We ran RPBE ΔSCF on r2SCAN+rVV10 geometries on a surface Ir atom (bonded to 9 Ir, and to Ti and I of the adsorbate; 0.1 Å above the adsorbate-free surface's top heavy atom; one of 3 alike) beside intact adsorbed TiI4 on pristine Ir(111) (at a coverage of 0.98/nm²) (remark: its lab check passed, but had no case like this; partly dissociated, with a bond stretched by over 18%; at best metastable, as a reacted form is lower) and found that its BE(Ir 4f7/2) relative to the Fermi edge with single-line experimental calibration is 60.49 eV and its Ir 4f7/2 core-level shift with respect to the substrate line is -0.32 eV.